Simulation summary

* InGaPBi (Cm, No. 8): SevenNet-l3i5 (machine-learned potential) G_VRH 18.41 GPa, polycrystalline Young's modulus (Hill) 48.76 GPa, ν (Hill average) 0.324, polycrystalline longitudinal sound velocity 3.443 km/s, speed of sound (shear waves, polycrystal) 1.756 km/s, θD from elastic constants 189.6 K
* InAlBi2 (R3m, No. 160): PET-MAD-S 1.6 (machine-learned potential) G_VRH 21.25 GPa, polycrystalline Young's modulus (Hill) 54.27 GPa, elastic stiffness constant C11 73.54 GPa, elastic stiffness constant C12 26.53 GPa, elastic stiffness constant C13 21.96 GPa, elastic stiffness constant C33 77.11 GPa